Calculated properties

OH-covered monoclinic HfO2(-111) (2.3 terminal OH nm⁻², 2.3 bridging OH nm⁻²), band of the S-C stretch of CH2 bonded to C and S (mixed with the rock of CH3 bonded to C; skeletal bend at Hf bonded to six O and S; one mode per cell) at the reacting site after the step OH* + EtSH → SEt* + H2O, 1.3 nm² supercell by PBEsol (remark: not checked against measurements; the product may have lower forms) => absolute IR intensity A per cell (E-field perpendicular to the surface) 0.0 km/mol
Si0.5Ge0.5(100)(2×1) with one Cl per dimer atom, etch step (*Si)2(*SiCl)GeCl + HCl(g) → (*Si)2GeCl2 + *SiHCl (HCl breaking the Ge-Si dimer bond), initial first coordination shell of one Ge: Cl at 2.16 Å and Si at 2.40, 2.41, 2.46 Å, in-plane cell area 1.22 nm² by HSE06-D3(BJ)//r2SCAN+rVV10 (remark: not checked against measurements; one random arrangement of the alloy) => ΔE_ads before reaction (negative if bound) -0.18 eV, E(product) − E(separated reactants) 0.17 eV
alpha-PdCl2(110), reaction Pd(NH3)* + NH3(g) → Pd(NH3)2* at a top Pd atom (originally bonded to 4 Cl), surface unit cell of 1.55 nm² by RPBE//r2SCAN+rVV10 (remark: not checked against measurements) => reaction energy of ligand uptake -1.31 eV
amorphous InGaZnO4 generated with a cooling rate of 3 K/ps, O atom (bonded to 3 In; 2.48 Å from the defect) at interstitial H (charge -1; as H on metal; nearest metals Zn at 1.6 Å, Zn at 1.9 Å, In at 2.5 Å, Zn at 2.7 Å and In at 2.8 Å) by r2SCAN (remark: such values missed their lab check; a learned potential made the glass; usually not the lowest form at this charge; includes a lasting rearrangement of the glass) => ¹⁷O QCC (C_Q) 5.08 MHz, asymmetry parameter η of the electric field gradient tensor 0.38
a Si dangling bond (backed by three N) near the interface of Si3N4 on the polar faces of GaN, 5.1 Å into the amorphous Si3N4 from interface 2, the N face, (000-1), of GaN against Si3N4, total charge 0, reaction: Si-H + HF → Si-F + H2 by r2SCAN+rVV10 (remark: one path at one site in one model; not checked against measurements) => initial-state energy relative to the isolated neutral passivated site and gas-phase HF -0.17 eV, transition-state energy E_TS referenced to the isolated neutral passivated dangling bond and HF(g) 1.52 eV, final-state energy relative to the isolated neutral passivated site and gas-phase HF 0.84 eV, reaction energy from isolated reactants to isolated products -1.39 eV
V2H (C2/m), r2SCAN structure, axes b < a < c by HSE06 + Boltzmann transport with a constant relaxation time (remark: the same calculation in r2SCAN missed its lab check on Hall coefficients for a constant mean free path; the lattice has imaginary phonons at 295 K in one or more functionals) => low-field ordinary Hall constant at 295 K, averaged over field directions (positive if hole-like) 1.41 ×10⁻¹⁰ m³/C
the gas-phase dissociation SnH2(iPr)⁺ → SnH(iPr)⁺ + H by ωB97M-V//ωB97X-D3(BJ) (remark: not checked against measurements) => dissociation energy (T = 0 K) 2.73 eV
the gas-phase reaction Ta(NtBu)(NEtMe)3 + HF → Ta(NtBu)F(NEtMe)2 + HNEtMe by PBE0-D3(BJ) (remark: not checked against measurements) => ΔH(298 K) of reaction -89.2 kJ/mol, reaction entropy ΔS_r (298 K, 1 bar) 52 J/(mol K)
the reaction Ir(Me-amd)* → Ir(CH3NC(CH2)NCH3)* + H* on Si-terminated IrSi(011) (axes b < a < c), Me-amd: N,N'-dimethylacetamidinate by RPBE//rev-vdW-DF2 (remark: this method puts whole depositions too far uphill) => surface reaction energy ΔE, each adsorbate in its own cell 0.56 eV
amorphous In-Ga-Zn oxide (In:Ga:Zn = 2:1:3), H atom (neighbours Zn at 1.58 Å (which has 3 O), Zn at 1.86 Å (4 O); nearest O at 2.38 and 2.58 Å) at interstitial H (charge -1; as H on metal; nearest metals Zn at 1.6 Å, Zn at 1.9 Å, Zn at 2.8 Å, Zn at 3.0 Å and In at 3.1 Å) by LAK on r2SCAN geometries (remark: such values missed their lab check, which had only other elements; a learned potential made the glass; the structure isn't a minimum in HSE06; usually not the lowest form at this charge) => NQCC C_Q for ²H 0.086 MHz, asymmetry parameter η of the electric field gradient tensor 0.09
interstitial O at the Σ11 (113)[1-10] symmetric tilt grain boundary in fluorite CoSi2, 1.07 solute atoms per nm² by r2SCAN => minimum O-Si distance 1.69 Å, minimum O-Co distance 1.93 Å, GB expansion along the plane normal, referenced to the clean GB 0.09 Å
the gas-phase ion-pair formation e⁻ + ZrCpCl2 → ZrCl2⁺ + Cp⁻ + e⁻ by ωB97M-V//ωB97X-D3(BJ) (remark: not checked against measurements) => thermodynamic threshold energy at 0 K 10.22 eV
the gas-phase dissociative electron attachment e⁻ + GeMeF → GeF + CH3⁻ by PBE0-D3(BJ)//ωB97X-D3(BJ) (remark: not checked against measurements) => thermodynamic threshold energy at 0 K 2.80 eV
diamond cubic Si (Fd-3m), Ir on Si's site, in its lowest form at each charge by r2SCAN => lowest principal elastic dipole moment at charge 0 (positive sign: defect expands the lattice) -4.1 eV, second-largest principal component of the elastic dipole tensor for charge state 0 (positive if the defect expands the lattice) -4.1 eV, P_1 in the 0 charge state (elastic dipole principal values ordered P_1 ≥ P_2 ≥ P_3, positive for dilatation of the crystal) 3.1 eV
CuAu-type LiBi by r2SCAN + Boltzmann transport (remark: this method missed its lab check) => phonon-limited electron mean free path at 295 K along the a axis, calculated as ρλ divided by the phonon-limited resistivity 8.72 nm, c-axis electron mean free path at 295 K, ρλ/ρ_ph 6.88 nm, electron mean free path along [100], weighted by contribution to the current, at 295 K 8.75 nm, current-weighted electron MFP along c at 295 K 7.82 nm
P21/c Hf0.5Zr0.5O2 with 6.25% of the cations replaced by La and 6.25% by Ta, in-plane lattice fixed to the polar phase's (001) plane at 0% biaxial strain, most stable orientation of this phase, one Hf14Zr14La2Ta2O64 special quasirandom structure by r2SCAN+rVV10 (remark: not checked against measurements) => short lattice constant of the pseudocubic cell 5.079 Å, median of the three pseudocubic lattice parameters 5.272 Å, longest pseudocubic axis 5.280 Å
substrate-free Hf0.5Zr0.5O2 film with a thickness of 6 cation layers, cut parallel to the (100) plane of the polar Pca21 crystal, polar axis c, Hf and Zr in alternate planes, 1×2 cell, bare, doped with 1 Ti for Hf per 51 Å² cell, dopants in the middle layers by PBEsol on r2SCAN+rVV10 geometries (remark: not checked against measurements; the doped film is only metastable; its sign can depend on which middle layer the dopants took) => change in vacuum level difference upon doping (initially higher-E_vac face minus initially lower-E_vac face) -0.01 eV
reaction Si(OSiH3)(OH)2-OSiH3 + HO2⁻ (aq, Si-O cleavage, anion O-O bond kept, SiO2 cluster model), with 3 extra explicit water molecules and 1 M etchant, via an associative route by ωB97M-V/SMD//B3LYP-D4 (remark: this method missed its lab check) => relative electronic energy of the pre-reactive complex (separated reactants set to zero) -85.4 kJ/mol, ΔE_elec of TS1 (Si-O formation) vs. separated reactants -44.8 kJ/mol, electronic energy of INT (adduct) relative to infinitely separated reactants -75.8 kJ/mol, electronic energy of the second transition state (Si–O bond breaking) with respect to the isolated reactants -27.5 kJ/mol, E_elec(PC) rel. to isolated reactants -60.5 kJ/mol
amorphous Al2O3 on amorphous InGaZnO4, Ga atom (bonded to 4 O at 1.81 to 1.90 Å; 4.0 Å into the amorphous InGaZnO4 from the interface) in a stack by PBEsol ΔSCF on HSE06 geometries (remark: atoms' shifts narrowly missed their lab check; one small model of the interface) => ΔE_B(Ga 2p) referenced to the average line position inside the a-InGaZnO4 layer 0.18 eV, initial-state Ga 2p core-level shift with respect to the average line position inside the a-InGaZnO4 0.18 eV, Ga 2p final-state shift vs. the mean BE inside the a-InGaZnO4 layer 0.00 eV
anatase-phase TiO2 with 1 Sr substituted for Ti and 2 H inserted interstitially in a cell of 16 formula units, energetically most favorable arrangement found, stress-free cell (C2), referred to ideal anatase axes with a ≤ b, mechanically clamped single-domain response at 0 K by r2SCAN+rVV10 with PBEsol's Born charges and ε∞ (remark: this method missed its lab check) => mean zero-frequency dielectric permittivity ε(0) 37.9, static relative permittivity along the a axis 43.4, ε_b(0) 43.4, static relative permittivity along the c axis 26.8
a-In–Ga–Zn–O with cation ratio In:Ga:Zn = 4:1:1, O atom (of those within 4 Å) whose 1s level changes most at an O vacancy (charge +2) by r2SCAN ΔSCF (remark: not checked against measurements; a learned potential made the glass; some sites include a lasting rearrangement of the glass) => O 1s binding energy shift scatter (1σ, 16 sites) 0.33 eV
Co(NO)(N2)⁻ formation through loss of neutral CO in DEA to gaseous Co(CO)(NO)(N2) by B2GP-PLYP-D3(BJ)//ωB97X-D3(BJ) (remark: not checked against measurements) => thermodynamic threshold energy at 0 K 0.20 eV
surface reaction MoO2Cl2_ads → MoO2Cl_ads + Cl_ads on Mo(110) with 5.3 × 10¹⁴ cm⁻² of preadsorbed H, 1.12 nm² surface supercell by RPBE//rev-vdW-DF2 => E_TS − E(gas-phase reactant) -2.35 eV, E_TS(covered) − E_TS(clean), both relative to the gas phase 0.04 eV
NaTl-type LiGa by r2SCAN => a-axis length 6.172 Å; vs measured: a = 6.2 Å (NaTl type)